B2GP-PLYP-D3(BJ)//ωB97X-D3(BJ) gives electron-attachment-induced CO loss from gas-phase FeH$_{2}$(CO) giving FeH$_{2}$⁻ (remark: not checked against measurements; a ground state's spin is unsure; spin-contaminated) a reaction threshold energy from thermochemistry at 0 K of -0.32 eV.
r2SCAN-D4//ωB97X-D3(BJ) gives dissociative electron capture by gaseous HCHO to give CH$_{2}$ + O⁻ (remark: not checked against measurements) a reaction threshold energy from thermochemistry at 0 K of 5.90 eV.
PBE0-D3(BJ)//ωB97X-D3(BJ) predicts that the ionizing electron–AlCl3(OH2) collision producing AlCl3 + H2O⁺ + 2e in the gas phase (remark: not checked against measurements) has a reaction threshold energy from thermochemistry at 0 K of 13.51 eV.
B2GP-PLYP-D3(BJ)//ωB97X-D3(BJ) gives ion-pair production in the gas phase (e + PbOF → PbO⁺ + F⁻ + e) (remark: not checked against measurements) a reaction threshold energy from thermochemistry at 0 K of 8.54 eV.
CCSD(T)//ωB97X-D3(BJ) predicts that dissociative electron capture by gaseous PtBr(CO)$_{2}$ to give Pt(CO)$_{2}$ + Br⁻ (remark: not checked against measurements) has a reaction threshold energy from thermochemistry at 0 K of -1.75 eV.
ωB97M-V//ωB97X-D3(BJ) gives the PH$_{3}$⁺ + InH$_{3}$ + 2e⁻ fragmentation channel of gas-phase InH$_{3}$(PH$_{3}$) under electron impact (remark: not checked against measurements) a reaction threshold energy from thermochemistry at 0 K of 10.20 eV.
ωB97M-V//ωB97X-D3(BJ) predicts that the gas-phase EI fragmentation of Ru(allyl) giving Ru⁺ + allyl• + 2e⁻ (remark: not checked against measurements; unsure, as CCSD(T) disagrees; an atom's spin-orbit lowering may be too small) has a reaction threshold energy from thermochemistry at 0 K of 9.66 eV.
ωB97M-V//ωB97X-D3(BJ) gives dissociative electron capture by gaseous MoCl$_{5}$(SH) to give MoCl$_{4}$(SH) + Cl⁻ (remark: not checked against measurements; far from the other functionals) a reaction threshold energy from thermochemistry at 0 K of -2.79 eV.
B2GP-PLYP-D3(BJ)//ωB97X-D3(BJ) predicts that the gas-phase dissociative electron attachment e⁻ + Mn(CO)3 → Mn(CO)2⁻ + CO (remark: not checked against measurements; spin-contaminated; a ground state's spin is unsure) has a reaction threshold energy from thermochemistry at 0 K of 0.44 eV.
PBE0-D3(BJ)//ωB97X-D3(BJ) predicts that the gas-phase dissociative electron attachment e⁻ + HfCl3(NEtMe) → HfCl3 + NEtMe⁻ (remark: not checked against measurements) has a reaction threshold energy from thermochemistry at 0 K of 3.62 eV.
B2GP-PLYP-D3(BJ)//ωB97X-D3(BJ) predicts that the gas-phase dissociative ionization e⁻ + GaMe2 → GaMe⁺ + CH3 + 2 e⁻ (remark: not checked against measurements) has a reaction threshold energy from thermochemistry at 0 K of 9.14 eV.
PBE0-D3(BJ)//ωB97X-D3(BJ) gives the gas-phase dissociative ionization e⁻ + RuEt → Ru⁺ + C2H5 + 2 e⁻ (remark: not checked against measurements; a species has a lower, rearranged form; an atom's spin-orbit lowering may be too small) a reaction threshold energy from thermochemistry at 0 K of 9.36 eV.
CCSD(T)//ωB97X-D3(BJ) predicts that the electron-induced loss of a singly charged fluorine cation from gas-phase InFBr leaving neutral InBr and 2 free electrons (remark: not checked against measurements) has a reaction threshold energy from thermochemistry at 0 K of 20.05 eV.
B2GP-PLYP-D3(BJ)//ωB97X-D3(BJ) gives the gas-phase dissociative electron attachment e⁻ + Mo(EtCp)H2 → Mo(EtCp)H + H⁻ (remark: not checked against measurements; a ground state's spin is unsure) a reaction threshold energy from thermochemistry at 0 K of 2.16 eV.
PBE0-D3(BJ)//ωB97X-D3(BJ) predicts that the gas-phase dissociative ionization e⁻ + MoCpMe2 → MoMe2⁺ + Cp + 2 e⁻ (remark: not checked against measurements; a ground state's spin is unsure) has a reaction threshold energy from thermochemistry at 0 K of 10.59 eV.
B2GP-PLYP-D3(BJ)//ωB97X-D3(BJ) gives the gas-phase dissociative ionization e⁻ + SnMe2(iPr) → SnMe2 + iPr⁺ + 2 e⁻ (remark: not checked against measurements) a reaction threshold energy from thermochemistry at 0 K of 8.64 eV.